DFT results

Calculations on ordered Rb$_{0.5}$K$_{0.5}$Te (P$\bar{6}$2m, hexagonal) with r2SCAN+rVV10 yield a number of electrons in occupied 4p states per Rb atom of 6.0, a VBM-referenced center of mass of the occupied Rb 4p partial DOS of -11.08 eV, a number of electrons in occupied 3p states per K atom of 6.0, a VBM-referenced center of mass of the occupied K 3p partial DOS of -14.00 eV, a number of electrons in occupied 5s states per Te atom of 1.8 and a VBM-referenced center of mass of the occupied Te 5s partial DOS of -10.18 eV.
With r2SCAN meta-GGA, we obtain for AgO$_{6}$SbSr$_{3}$ (R$\bar{3}$c, rhombohedral) a number of electrons in occupied 2p states per O atom of 5.2 and a VBM-referenced center of mass of the occupied O 2p partial DOS of -2.32 eV.
With r2SCAN+rVV10, we obtain for HPbSe (P2$_{1}$/c, monoclinic) a number of electrons in occupied 6s states per Pb atom of 1.9, a VBM-referenced center of mass of the occupied Pb 6s partial DOS of -7.22 eV, a number of electrons in occupied 6p states per Pb atom of 1.6, a number of electrons in occupied 1s states per H atom of 1.0, a VBM-referenced center of mass of the occupied H 1s partial DOS of -6.31 eV and a number of electrons in occupied 4p states per Se atom of 4.6.
Calculations on Cr$_{5}$VW$_{4}$ (P4/mmm, tetragonal) with r2SCAN meta-GGA yield a number of electrons in occupied 3d states per V atom of 3.8, a DOS-weighted average of E − E$_{F}$ over occupied V 3d states of -1.64 eV, a number of electrons in occupied 5d states per W atom of 4.9, a DOS-weighted average of E − E$_{F}$ over occupied W 5d states of -2.99 eV, a number of electrons in occupied 3d states per Cr atom of 5.2 and a DOS-weighted average of E − E$_{F}$ over occupied Cr 3d states of -2.09 eV.
Calculations on BiSbTh (P4/nmm, tetragonal) with r2SCAN+rVV10 yield a number of electrons in occupied 6d states per Th atom of 2.7, a number of electrons in occupied 5f states per Th atom of 0.5, a DOS-weighted average of E − E$_{F}$ over occupied Th 5f states of -1.22 eV, a number of electrons in occupied 6s states per Bi atom of 1.7, a DOS-weighted average of E − E$_{F}$ over occupied Bi 6s states of -10.94 eV and a number of electrons in occupied 6p states per Bi atom of 3.2.
Calculations on Sb$_{2}$Sc (Pnma, orthorhombic) with r2SCAN meta-GGA yield a number of electrons in occupied 3d states per Sc atom of 1.9, a DOS-weighted average of E − E$_{F}$ over occupied Sc 3d states of -1.78 eV, a number of electrons in occupied 5s states per Sb atom of 1.7, a DOS-weighted average of E − E$_{F}$ over occupied Sb 5s states of -9.22 eV, a number of electrons in occupied 5p states per Sb atom of 3.5 and a DOS-weighted average of E − E$_{F}$ over occupied Sb 5p states of -2.80 eV.
Calculations on CuLaOSb (P4/nmm, tetragonal) with r2SCAN meta-GGA yield a number of electrons in occupied 5s states per Sb atom of 1.7, a DOS-weighted average of E − E$_{F}$ over occupied Sb 5s states of -9.26 eV, a number of electrons in occupied 5p states per Sb atom of 3.9, a DOS-weighted average of E − E$_{F}$ over occupied Sb 5p states of -2.40 eV, a number of electrons in occupied 2p states per O atom of 4.7 and a DOS-weighted average of E − E$_{F}$ over occupied O 2p states of -3.91 eV.
Calculations on CuTi$_{4}$Zn (P4/mmm, tetragonal) with r2SCAN meta-GGA yield a number of electrons in occupied 3d states per Ti atom of 3.0, a DOS-weighted average of E − E$_{F}$ over occupied Ti 3d states of -1.50 eV, a number of electrons in occupied 3d states per Cu atom of 9.7, a DOS-weighted average of E − E$_{F}$ over occupied Cu 3d states of -3.61 eV, a number of electrons in occupied 3d states per Zn atom of 9.9 and a DOS-weighted average of E − E$_{F}$ over occupied Zn 3d states of -7.41 eV.